r²SCAN+rVV10 predicts that the reaction OH* + MeSO3H → O3SMe* + H2O (surface group's replacement) on silanol-terminated SiO<sub>2</sub>(101) in the α-cristobalite structure, α<sub>OH</sub> = 4.9 OH/nm² (single silanols only) (1.63 nm² surface cell) has a length of the new Si-O bond in the product of 1.67 Å.